DFT results

1. Ba2CuO3 [Immm], Ta_Cu, 1 in 5: PBEsol substitutional energy -3.60 eV
2. MgHg2Te3 [Cmc21], (100) surface, 20.6 Å film: HSE06 electron affinity 4.20 eV
3. ordered Sr0.25Ca0.75Se [Imma]: HSE06 theoretical density 3.958 g/cm3, average nearest-neighbor distance 2.974 Å, lattice parameter along the a axis 6.041 Å, b lattice parameter 6.041 Å, c 24.09 Å, average distance between Sr and its 6 nearest neighbours 3.046 Å
4. SrPdCuAsSb [Cmme]: PBEsol mean density of states in a window of roughly ±0.4 eV centred on EF 0.434 states/eV per atom
5. HfWN [P3m1]: PBEsol volume per atom 13.4 Å^3/atom
6. CaCr2B6 [Immm], neutral Ca_Cr, 27-atom cell, from the pure elements: r2SCAN formation energy E_f 5.39 eV
7. Y3Sc2GaN6 [Cm]: r2SCAN lattice parameter along the a axis 14.51 Å, b lattice parameter 3.338 Å, c 6.741 Å
8. AgGaSeS [Pc]: PBEsol+D3 harmonic mean of the directional hole effective masses 0.282 m0
9. Sr2Pd3ZnAl2Ga2 [I212121]: r2SCAN volume per atom 20.1 Å^3/atom
10. TlMnSbI6(11-20) [P312], 15.0 Å film: r2SCAN maximum site-projected spin moment 4.617 Bohr magnetons
11. BaAgBiTe3 [P21/m], Se_Te (6-fold site), 16.7% Se: r2SCAN calculated largest gap near EF 1.223 eV, calculated energy gap between occupied and unoccupied states 1.223 eV
12. Ti2FeIr2PdZn2 [P-4m2]: HSE06 calculated band gap 0.00 eV
13. ordered BaSrZn0.5Hg0.5Bi2 [Cm]: r2SCAN (remark: doubtful: the gap is so narrow that the bands may be crossed or inverted) calculated band gap 0.11 eV
14. WSi2C3(010) [Imm2], 14.3 Å film: HSE06 vacuum work function 5.36 eV
15. Ir3Si [I4/mcm], Ge_Si, 25% Ge: r2SCAN+rVV10 mean density of states in a window of roughly ±0.4 eV centred on EF 0.547 states/eV per atom
16. LaRhGa(11-20) [P63/mmc], 8.7 Å film: r2SCAN+SOC (remark: doubtful: it includes the strain energy of another functional's geometry) surface energy per unit area 1.18 J/m^2